MgHfAgIn (space group P4mm) by DFT (r2SCAN) => EFG Vzz (Mg) 0.13 ×10²¹ V/m², EFG asymmetry parameter η at the Mg site 0.00, Mg quadrupolar coupling magnitude 0.627 MHz, frequency of the uppermost Mg NQR line 0.188 MHz, EFG Vzz (Hf) 11.4 ×10²¹ V/m², EFG asymmetry parameter η at the Hf site 0.00